Calculated properties

At the r²SCAN+rVV10 level, Cs3CdCl5 in I4/mcm shows an average vibrational frequency of the cesium atoms of 56 1/cm, an average vibrational frequency of the cadmium atoms of 107 1/cm and an average vibrational frequency of the chlorine atoms of 129 1/cm. At the r²SCAN+rVV10 level, orthorhombic BaSrMgBi₂ in Cmc2₁ shows an average vibrational frequency of the barium atoms of 72 1/cm, an average vibrational frequency of the strontium atoms of 108 1/cm, an average vibrational frequency of the magnesium atoms of 198 1/cm and an average vibrational frequency of the bismuth atoms of 70 1/cm. According to r²SCAN+U, orthorhombic DyCrO₃ has an average vibrational frequency of the dysprosium atoms of 136 1/cm, an average vibrational frequency of the chromium atoms of 331 1/cm and an average vibrational frequency of the oxygen atoms of 452 1/cm. According to r²SCAN+U, monoclinic Sr₂FeAl₃O₈ in P2₁ has an average vibrational frequency of the strontium atoms of 126 1/cm, an average vibrational frequency of the iron atoms of 287 1/cm, an average vibrational frequency of the aluminum atoms of 483 1/cm and an average vibrational frequency of the oxygen atoms of 454 1/cm. According to r2SCAN, dolomite-type BaTi(BO₃)₂ has an average vibrational frequency of the barium atoms of 85 1/cm, an average vibrational frequency of the titanium atoms of 316 1/cm, an average vibrational frequency of the boron atoms of 894 1/cm and an average vibrational frequency of the oxygen atoms of 480 1/cm. According to r2SCAN, V-phase Nb₄Ni₄Si₇ has an average vibrational frequency of the niobium atoms of 188 1/cm, an average vibrational frequency of the nickel atoms of 214 1/cm and an average vibrational frequency of the silicon atoms of 319 1/cm. According to r2SCAN, CrB-type HfAl has an average vibrational frequency of the hafnium atoms of 112 1/cm and an average vibrational frequency of the aluminum atoms of 290 1/cm. According to r2SCAN, cubic CaCu₆O₈ in Fm-3m has an average vibrational frequency of the calcium atoms of 275 1/cm, an average vibrational frequency of the copper atoms of 233 1/cm and an average vibrational frequency of the oxygen atoms of 444 1/cm. According to r²SCAN+rVV10, rhombohedral BiInSe₃ in R3m has an average vibrational frequency of the bismuth atoms of 77 1/cm, an average vibrational frequency of the indium atoms of 103 1/cm and an average vibrational frequency of the selenium atoms of 128 1/cm. At the r²SCAN+rVV10 level, orthorhombic BaGd₂S₄ in Pnma shows an average vibrational frequency of the barium atoms of 92 1/cm, an average vibrational frequency of the gadolinium atoms of 108 1/cm and an average vibrational frequency of the sulfur atoms of 219 1/cm. According to r2SCAN, tetragonal BaNd₂MnS₅ in I4/mcm has an average vibrational frequency of the barium atoms of 72 1/cm, an average vibrational frequency of the neodymium atoms of 106 1/cm, an average vibrational frequency of the manganese atoms of 186 1/cm and an average vibrational frequency of the sulfur atoms of 209 1/cm. According to r²SCAN+rVV10, Al2Se3 in Cc has an average vibrational frequency of the aluminum atoms of 311 1/cm and an average vibrational frequency of the selenium atoms of 147 1/cm. At the r2SCAN level, TaN in P-62m shows an average vibrational frequency of the tantalum atoms of 185 1/cm and an average vibrational frequency of the nitrogen atoms of 615 1/cm. According to r2SCAN, orthorhombic BaGeOF₄ in Pbcm has an average vibrational frequency of the barium atoms of 99 1/cm, an average vibrational frequency of the germanium atoms of 305 1/cm, an average vibrational frequency of the oxygen atoms of 500 1/cm and an average vibrational frequency of the fluorine atoms of 311 1/cm. At the r²SCAN+rVV10 level, rhombohedral KNdS₂ in R-3m shows an average vibrational frequency of the potassium atoms of 127 1/cm, an average vibrational frequency of the neodymium atoms of 111 1/cm and an average vibrational frequency of the sulfur atoms of 212 1/cm. At the r²SCAN+rVV10 level, monoclinic K₃CeY₂Se₆ in C2/m shows an average vibrational frequency of the potassium atoms of 123 1/cm, an average vibrational frequency of the cerium atoms of 113 1/cm, an average vibrational frequency of the yttrium atoms of 139 1/cm and an average vibrational frequency of the selenium atoms of 129 1/cm.